r²SCAN with half a core hole gives an O atom (neighbours Zn at 1.97 Å (which has 4 O), In at 2.15 Å (4 O), In at 2.22 Å (6 O), In at 2.34 Å (6 O); 2.69 Å from the defect) at an O vacancy (charge +2; the missing O was bonded to 3 In; nearest metals In at 2.0 Å, In at 2.5 Å, In at 3.4 Å, In at 3.5 Å and In at 3.7 Å) in non-crystalline In-Zn oxide of metal composition In:Zn = 2:1 (remark: such values missed their lab check; a learned potential made the glass) an O K-edge XAS onset shift vs. the same atom in the defect-free structure of -0.88 eV and a shift in the center of gravity of the O K-edge absorption relative to the same atom without the defect of -0.10 eV. GGA-PBEsol predicts that the band of the Si-O stretch of OH bonded to Si (3 modes per cell) at the reacting site before the step O-H* + O-Hf(OH)3* → (O)2Hf(OH)2* + H2O (earlier: HfCl4 binds at O-H and loses Cl as HCl, then H2O replaces the grafted group's Cl with OH, releasing HCl (three times)) on amorphous SiO2 with 4.1 OH/nm² (1.5 nm² cell) (remark: one small patch, and a learned potential made the glass) has an average length of the stretching bonds of 1.615 Å. r²SCAN gives Al at the Dy position in cubic Dy2O3 (on the 8a site with 6 O neighbours at a mean 2.28 Å) (remark: this charge state isn't settled) a Q_Bader(Al), q = +3 of 2.56 e. HSE06 predicts that Ti on a Hf site at the (011) twin boundary of monoclinic HfO2 (charge 0, one solute atom per 1.13 nm²) (remark: not checked against measurements) has a solute segregation energy to the energetically preferred site from a substitutional site in bulk HfO2 (negative if bound) of -0.46 eV.